Computed values

Crystal, Symmetry, Method, Result
B2 PdAl, Pm-3m, WC, electronic density of states near the Fermi level (within about 0.2 eV) 0.312 states/eV per atom; Fermi velocity averaged over the Fermi surface 10.08 10⁵ m/s
rhombohedral ordered Si2.5Ge1.5C, R3m, GFN1-xTB (tight binding), electronic density of states near the Fermi level (within about 0.2 eV) 0.100 states/eV per atom